Ba8AgGa2 (C2/m, #12) by r2SCAN+rVV10 -> enthalpy of formation -0.23 eV/atom
BiIn3S4 (Cc, #9), silver at an interstitial site by a hydrogen-like model (on r2SCAN+rVV10's band mass) (remark: a hydrogen-like estimate) -> donor ionization energy 0.01 eV
HfSi2O6 (C2/c, #15), ion: Cu, by: interstitial, directions: 1 by r2SCAN (on a learned potential's structures, which DFT didn't relax again where its forces were small, with any size correction from that potential's own relaxations) -> interstitial Cu migration barrier along the lowest-energy path 0.44 eV
W31Cd (Fm-3m, #225), (111) facet by r2SCAN -> E_surf 3.48 J/m²
Ag6ScF12 (R-3, #148) by r2SCAN+rVV10 -> calculated density 5.57 g/cm3, energy above the convex hull of competing phases 22 meV/atom, atomisation energy per atom 3.68 eV/atom
Y3Ni13B2 (P6/mmm, #191), (0001) facet by r2SCAN (remark: on the Ni side of (0001), with the saddle 0.28 eV below the gas) -> DFT-r2SCAN reaction barrier for H2 dissociation starting from the free molecule and clean surface 0 eV
iron trigallide (FeGa3) (P4_2/mnm, #136) by r2SCAN+rVV10 -> bulk modulus K 122 GPa
BiHgO3 (R-3c) by r2SCAN (remark: with spin-orbit coupling) -> energy above the convex hull of competing phases 84 meV/atom